Computed values

zinc-blende BP, carbon interstitial, BTE-RTA at 300 K, neutral defect density of 1e20 cm^-3; r2SCAN + T-matrix and Boltzmann transport (remark: this method missed its lab check); cut-off frequency below which phonon modes account for 50% of the lattice heat conduction 3.6 THz; phonon MFP Λ at κ_cum/κL = 50% 190 nm
AlSb, substitutional sulfur impurity at the antimony site, +1 charge state, 1 × 10²⁰ defects per cm³, at 300 K within the relaxation time approximation, excluding scattering by free carriers; r2SCAN + T-matrix and Boltzmann transport (remark: this method missed its lab check on dopants that give free carriers; the defect's scattering is probably a little low); cut-off frequency below which phonon modes account for 50% of the lattice heat conduction 1.2 THz; phonon MFP Λ at κ_cum/κL = 50% 490 nm
zinc-blende GeSi, substitutional oxygen impurity at the germanium site, ordered model, charge -1, 1 unpaired electron, O relaxed off the site, like an interstitial beside a vacancy, no free-carrier scattering, 1e20 defects/cm³, 300 K, relaxation-time approximation; PBEsol (partly with r2SCAN force constants) + T-matrix and Boltzmann transport (remark: the same calculation in r2SCAN missed its lab check on dopants that give free carriers; leaves out scattering by the defect's spin or reorientation; from a small supercell, whose images affect the defect strongly; the real, disordered material conducts heat much less well; rough, as an atom is too loosely held to be harmonic; the force constants are rough); cut-off frequency below which phonon modes account for 50% of the lattice heat conduction 1.0 THz; phonon MFP Λ at κ_cum/κL = 50% 700 nm
ZnTe, substitutional tin impurity at the tellurium site, -2 charge state, 1 × 10²⁰ defects per cm³, at 300 K within the relaxation time approximation, excluding scattering by free carriers; HSE06 (partly with r2SCAN force constants) + T-matrix and Boltzmann transport (remark: the same calculation in r2SCAN missed its lab check on dopants that give free carriers; the defect's scattering is probably a little low; the change in the bonds probably reaches beyond the atoms calculated); cut-off frequency below which phonon modes account for 50% of the lattice heat conduction 0.89 THz; phonon MFP Λ at κ_cum/κL = 50% 410 nm
bixbyite In₂O₃, substitutional manganese impurity at the indium site, In(C2) site, +1 charge state, 3 unpaired electrons, without free-carrier scattering, defect density 1×10^20 cm^-3, at 300 K, relaxation-time approx.; r2SCAN + T-matrix and Boltzmann transport (remark: this method missed its lab check on dopants that give free carriers; the defect's scattering is probably a little low; leaves out scattering by the defect's spin or reorientation); cut-off frequency below which phonon modes account for 50% of the lattice heat conduction 1.5 THz; phonon MFP Λ at κ_cum/κL = 50% 130 nm
monoclinic Ga₂O₃, substitutional beryllium impurity at the gallium site, tetrahedral Ga site, +1 charge state, free-carrier scattering neglected, defect concentration 1 × 10²⁰ cm⁻³, T = 300 K, RTA; PBEsol (partly with r2SCAN force constants) + T-matrix and Boltzmann transport (remark: the same calculation in r2SCAN missed its lab check on dopants that give free carriers; the defect's scattering is probably a little low); cut-off frequency below which phonon modes account for 50% of the lattice heat conduction 2.0 THz; phonon MFP Λ at κ_cum/κL = 50% 65 nm
beta-Si₃N₄, substitutional bismuth impurity at the silicon site, RTA at 300 K, 1×10²⁰ cm⁻³ defects in the -1 charge state, Bi displaced on relaxation into an interstitial–vacancy-like pair, without phonon–carrier scattering; PBEsol (partly with r2SCAN force constants) + T-matrix and Boltzmann transport (remark: the same calculation in r2SCAN missed its lab check on dopants that give free carriers; the defect's scattering is probably a little low; this method makes the pure crystal's conductivity far too high); cut-off frequency below which phonon modes account for 50% of the lattice heat conduction 5.0 THz; phonon MFP Λ at κ_cum/κL = 50% 36 nm
ZnSe, substitutional boron impurity at the selenium site, within the relaxation time approximation at 300 K, 1 × 10^20 defects per cm^3, each with charge -1 and 2 unpaired electrons, no scattering by free carriers; r2SCAN + T-matrix and Boltzmann transport (remark: this method missed its lab check on dopants that give free carriers; the defect's scattering is probably a little low; leaves out scattering by the defect's spin or reorientation); cut-off frequency below which phonon modes account for 50% of the lattice heat conduction 1.3 THz; phonon MFP Λ at κ_cum/κL = 50% 140 nm